DFT results

Compound & Space group & Functional & Result \\
\hline
rhombohedral Ga₄B₆O₁₅ & No. 146 & DFT-r2SCAN & electron DOS mass m_de 0.53 mₑ; CB effective density of states at 300 K 9.7e+18 cm⁻³; energy separation to the next conduction band 1.50 eV; m_h* 3.7 mₑ; density-of-states mass m_d* for holes 5.6 mₑ; valence-band effective DOS at 300 K 3.4e+20 cm⁻³ \\
orthorhombic LaWFe₁₁ & No. 44 & DFT-r2SCAN & theoretical band gap with SOC 0.00 eV \\
SrAu2GeSe4 & I222 & r2SCAN+rVV10 & electron DOS mass m_de 0.48 mₑ; CB effective density of states at 300 K 8.3e+18 cm⁻³; energy separation to the next conduction band 1.51 eV; m_h* 0.50 mₑ; density-of-states mass m_d* for holes 0.68 mₑ; valence-band effective DOS at 300 K 1.4e+19 cm⁻³ \\
monoclinic Ba₂Sr₃Sb₄ & No. 14 & DFT-HSE06 & theoretical minimum vertical gap between the valence and conduction bands 0.89 eV; theoretical band gap with SOC 0.74 eV; theoretical direct gap E_g,dir with spin-orbit coupling included 0.85 eV \\
orthorhombic MnCo₃Zn & No. 63 & DFT-r2SCAN & magnetic moment 1.6 μB per atom \\
triclinic AgGaI₂Br₂ & No. 1 & r2SCAN+rVV10 & average QTAIM atomic volume of Ag 25.0 Å3; average QTAIM atomic volume of Ga 14.0 Å3; average QTAIM atomic volume of I 46.4 Å3; average QTAIM atomic volume of Br 38.7 Å3 \\
cubic Ra₂ZnReO₆ & No. 225 & DFT-r2SCAN & EFG V_zz (Ra) 0.00 ×10²¹ V/m²; EFG V_zz (Zn) 0.00 ×10²¹ V/m²; EFG V_zz (Re) 0.00 ×10²¹ V/m²; EFG V_zz (O) 5.38 ×10²¹ V/m²; EFG asymmetry parameter η at the O site 0.00; magnitude of the O quadrupole coupling constant 3.33 MHz \\
cubic Zr₃NiAl₂N & No. 227 & DFT-r2SCAN & ε″ (interband, 3 eV) 13; ε″ (interband, 5 eV) 7.2 \\
Mg3Ru3Ge2Si & P-62m & DFT-r2SCAN & C_abs/V of a small sphere in water (400–700 nm) 11 μm²/μm³; C_abs/V of a small sphere in water (700–1350 nm) 6.1 μm²/μm³ \\
tetragonal Sc₂MgPt₃ & No. 123 & DFT-r2SCAN & N(E_F) with SOC 0.43 per eV per atom; E_coh (SOC) 5.35 eV atom⁻¹ \\
monoclinic La₄Co₃C₅ & No. 12 & DFT-r2SCAN & average QTAIM atomic volume of La 22.2 Å3; average QTAIM atomic volume of Co 16.5 Å3; average QTAIM atomic volume of C 13.1 Å3 \\
trigonal Ba₃Pd₂ScO₉ & No. 164 & DFT-r2SCAN & nearest-neighbour Pd–O distance 1.96 Å; nearest-neighbour Sc–O distance 2.09 Å; nearest-neighbour Ba–O distance 2.83 Å \\
tetragonal Y₄PS₃ & No. 139 & DFT-r2SCAN & luminous transmittance of a 10 nm thick film 87 %; hyperbolic window width 0.00 eV; average interband ε₂ between 800 and 2500 nm 7.5 \\
monoclinic PbTi(PO₄)₂ & No. 15 & DFT-r2SCAN & theoretical direct gap E_g,dir with spin-orbit coupling included 3.07 eV \\
FePS & P21/c & DFT-r2SCAN & ⟨q_Bader⟩(Fe) 0.56 e; ⟨q_Bader⟩(P) 0.03 e; ⟨q_Bader⟩(S) -0.59 e \\
tetragonal Hf₅Zn₄Al & No. 123 & DFT-r2SCAN & ε″ (interband, 3 eV) 16; ε″ (interband, 5 eV) 6.8 \\
trigonal LiTl₂RhCl₆ & No. 164 & r2SCAN+rVV10 & ab-plane effective electron mass 1.1 mₑ; electron effective mass along c 7.2 mₑ \\
orthorhombic Pt₂SnSb & No. 51 & DFT-r2SCAN & N(E_F) with SOC 0.42 per eV per atom \\
monoclinic Ba₂Zn₂(PO₄)₂(TeO₃) & No. 14 & DFT-r2SCAN & first-order pressure coefficient of the electronic gap 33.3 meV/GPa; theoretical ∂E_g/∂(ln V) -1.75 eV; theoretical a_V (lowest direct gap) -2.45 eV; incompressibility K 52.5 GPa \\
rhombohedral SrAg₂Se₂ & No. 166 & DFT-r2SCAN & Ag 4d orbital occupancy per atom 9.9; occupied Ag 4d band centre relative to the VBM -3.79 eV; Se 4p orbital occupancy per atom 5.1; occupied Se 4p band centre relative to the VBM -2.40 eV \\
Zr5Mn4Pd & P4/mmm & DFT-r2SCAN & EFG V_zz (Pd) -1.98 ×10²¹ V/m²; EFG asymmetry parameter η at the Pd site 0.00; magnitude of the Pd quadrupole coupling constant 31.5 MHz; max. NQR freq. (Pd) 9.46 MHz \\
tetragonal AcPaS₄ & No. 123 & r2SCAN+rVV10 & m_h* (ab plane) 0.41 mₑ; effective mass of holes in the c direction 2.0 mₑ \\
cubic MgRuRhGe & No. 216 & DFT-r2SCAN & average QTAIM atomic volume of Mg 4.7 Å3; average QTAIM atomic volume of Ru 18.4 Å3; average QTAIM atomic volume of Rh 18.3 Å3; average QTAIM atomic volume of Ge 13.6 Å3 \\
rhombohedral RbUO₂(NO₃)₃ & No. 167 & DFT-r2SCAN & shear modulus 3.2 GPa; tensile modulus 8.9 GPa; Poisson's ratio ν 0.39; density 3.72 g/cm^3; incompressibility K 12.8 GPa; elastic anisotropy (universal index) 5.5 \\